Simulation summary

With HISS, we obtain for an interstitial O2 molecule in amorphous InGaZnO4 (at a site beside a void where it rests at charge 0 as a triplet O2 molecule, with O bonded to no metal, and O bonded to no metal) (remark: a learned potential made the glass; not checked against measurements, and a related check on crystals missed; one site in one model) an effective correlation energy U of 0.97 eV.

With transition-state theory on rev-vdW-DF2//r²SCAN+rVV10, we obtain for (dimethylamino)dimethyl(3,3,3-trifluoropropyl)silane adsorbed on amorphous SiO2 with 4.1 OH per 100 Å² of surface (1.45 nm² cell) (remark: not checked against measurements; one patch of a glass that a learned potential made; the slab has a lower form) an Arrhenius desorption activation energy of the intact molecule at 250 °C of 1.03 eV, a decadic logarithm of the molecular desorption rate constant in s⁻¹ at 150 °C of 7.2, a decadic logarithm of the molecular desorption rate constant in s⁻¹ at 250 °C of 9.6, a decadic logarithm of the molecular desorption rate constant in s⁻¹ at 350 °C of 11.1 and a decadic logarithm of the molecular desorption rate constant in s⁻¹ at 450 °C of 12.3.

Calculations on the gas-phase dissociative electron attachment e⁻ + NiO → Ni⁻ + O with ωB97M-V//ωB97X-D3(BJ) (remark: not checked against measurements; the double hybrid and the other functionals disagree) yield a thermochemical threshold Eth(0 K) of 2.58 eV.

Calculations on cubic YAl (Pm-3m, No. 221) (r2SCAN structure) with r²SCAN+SOC + Boltzmann transport with a constant mean free path (remark: the same calculation in r2SCAN missed its lab check) yield an initial slope dρ_H/dB of the ordinary Hall resistivity at 295 K (negative if electron-like) of -4.34 ×10⁻¹⁰ m³/C.

Calculations on breakdown of CHOH already adsorbed on Al/Sc-terminated Al3Sc(111) into CH* and OH* with rev-vdW-DF2 (remark: not checked against measurements) yield a ΔEr (each adsorbed species calculated separately) of -1.37 eV.

Calculations on wurtzite-type AlN with lanthanum substituted on 16.7% of the cation sites ((0001) film at -3% biaxial strain, one quasi-random Al40La8N48 cell) with r2SCAN meta-GGA (remark: the same calculation in r2SCAN+rVV10 missed its lab check) yield an electronic dielectric constant in the basal plane of 5.10 and an ε∞ (E ∥ c) of 5.31.

Calculations on Al,Si-codoped polar orthorhombic (Pca2_1) Hf0.5Zr0.5O2 with Al on 12.5% and Si on 6.25% of the cation sites and compensating vacancies on 3.12% of the O sites (stress-free, one quasi-random Hf13Zr13Al4Si2O62 cell, single domain, axis 1 the long one and 3 along the polarization as counted from fluorite) with r²SCAN+rVV10 (remark: not checked against measurements; the polar phase is strongly distorted) yield a piezoelectric tensor element e31 of -2.35 C/m2, a piezoelectric tensor element e32 of -1.51 C/m2, a piezoelectric tensor element e15 of -0.28 C/m2 and a piezoelectric tensor element e24 of 0.83 C/m2.

With LAK on r²SCAN geometries, we obtain for an O atom (bonded to 3 Zn; to 1 In and 2 Zn without the defect; 2.94 Å from the defect) at an O vacancy holding one H (charge -1; as H on metal; the missing O was bonded to 1 In, 1 Ga and 2 Zn; nearest metals Ga at 1.9 Å, Zn at 2.0 Å, Zn at 2.3 Å, In at 2.9 Å and Zn at 3.5 Å) in amorphous In-Ga-Zn-O (In:Ga:Zn = 1:3:6) (remark: such values missed their lab check; a learned potential made the glass; it may ionize in a larger cell; metals trap two of the electrons, and in HSE06 such forms are almost never as stable as charge +1) a ¹⁷O NMR quadrupolar coupling parameter C_Q of 4.82 MHz.

With scalar-relativistic LDA, we obtain for an isolated system of one neutral lithium atom and one neutral zinc atom (lowest electronic state found, relative to the separate atoms) (remark: not checked against measurements) an E_int at R = 0.3 Å of 749.5 eV, an E_int at R = 0.35 Å of 512.0 eV, an E_int at R = 0.4 Å of 365.4 eV, an E_int at R = 0.45 Å of 269.7 eV, an E_int at R = 0.5 Å of 203.4 eV and an E_int at R = 0.6 Å of 118.9 eV.

Calculations on atomic H adlayer on Al-terminated NiAl(100) (1.0 nm² cell) with rev-vdW-DF2 (remark: not checked against measurements) yield a mean reaction energy per adsorbate for forming the adlayer from H2(g), at 1.0 nm⁻² of -0.52 eV, a mean reaction energy per adsorbate for forming the adlayer from H2(g), at 4.0 nm⁻² of -0.47 eV, a mean reaction energy per adsorbate for forming the adlayer from H2(g), at 6.0 nm⁻² of -0.43 eV, a mean reaction energy per adsorbate for forming the adlayer from H2(g), at 8.0 nm⁻² of -0.38 eV, a mean reaction energy per adsorbate for forming the adlayer from H2(g), at 10.0 nm⁻² of -0.34 eV and a mean reaction energy per adsorbate for forming the adlayer from H2(g), at 12.1 nm⁻² of -0.29 eV.

With PBEsol on r²SCAN geometries, we obtain for W migration by the vacancy mechanism in W2N (I41/amd) (self-diffusion) (remark: not checked against measurements; may be off by 1 eV or more, as the host rearranges round the W vacancy; the host's order may not be its lowest; two searches gave different forms of the vacancy; activation energies built on it missed their lab check) a 3D migration barrier of 5.40 eV.

Calculations on SiI3OCH3* → SiI2OCH3* + I* on the Si-terminated TaSi2(10-12) surface with rev-vdW-DF2 (remark: this method missed its lab check) yield an intrinsic activation energy of the surface step, from the adsorbed reactant of 0.21 eV and a transition-state energy relative to the gas-phase reactant of -0.49 eV.

With HSE06 on r²SCAN+rVV10 geometries, we obtain for Si-substituted Pca2₁ ZrO2, 6.25% of cation sites ((111) film at -1% biaxial strain, one quasi-random Zr30Si2O64 cell, uniform polarization reversal with the polar and spacer layers swapping roles) a calculated electronic band gap (at the transition state) of 5.75 eV.

With r²SCAN+rVV10, we obtain for rutile TiO2 with 1 Al for Ti and 1 Ta for Ti in 8 formula units (lowest arrangement found, (101) film clamped to the lattice of MoO2, space group P1, the ideal rutile cell's axes) (remark: not checked against measurements; for one orientation of the dopants; from finite fields, so perhaps 2-3% low) an ε∞,aa of 5.13, an optical dielectric constant along the b axis of 5.29 and an optical permittivity ε∞ along c of 6.42.

Calculations on the reaction Rh(Cp)* → Rh* + (Cp)* on Si-terminated MnP-type RhSi(011) (axes b < a < c) with harmonic transition-state theory on r²SCAN+rVV10//rev-vdW-DF2 (remark: the same calculation in rev-vdW-DF2 missed its lab check on barriers; DFT didn't follow the whole path) yield a log10 of the forward rate constant in s⁻¹ at 200 °C of -8.2, a log10 of the forward rate constant in s⁻¹ at 300 °C of -4.7, a log10 of the forward rate constant in s⁻¹ at 400 °C of -2.2 and a 300 °C reverse rate constant per site at unit coverages, log10(k/s⁻¹) of 8.0.

Calculations on Se on O's site in monoclinic HfO2 (P21/c) (on the O site with 3 Hf neighbours at a mean 2.08 Å, net spin 0 μB at charge +4 and 1 μB at charge +3, in a metastable form at charge +4) with DD-r²SCAN (remark: it has rearranged away from the named sites; one charge is never the lowest (negative U); such values missed their lab check) yield a reorganization energy in charge state +4, from the optimized geometry of charge state +3 of 1.96 eV, an electron–phonon coupling strength (Huang–Rhys factor) in charge state +4, from the geometry of charge state +3 of 40, a 1D effective phonon energy ħΩ, charge +4, +4/+3 CCD of 46 meV, a reorganization energy in charge state +3, from the optimized geometry of charge state +4 of 1.96 eV, an electron–phonon coupling strength (Huang–Rhys factor) in charge state +3, from the geometry of charge state +4 of 77 and a 1D effective phonon energy ħΩ, charge +3, +4/+3 CCD of 23 meV.